{"compound": "SiO2/Si(110)", "system": "Si dangling bond (backed by three Si, a centre of the Pb family) near the interface, 0.9 Å into the Si from interface 1, total charge 0, reaction: Si• + NH3 → Si-NH2 + H", "method": "HSE06", "remark": "one path at one site in one model; the released atom ends up bonded, not free; an end point may not be fully relaxed; not checked against measurements", "EFS − E(DB⁰) − E(NH3, gas) [eV]": 0.63}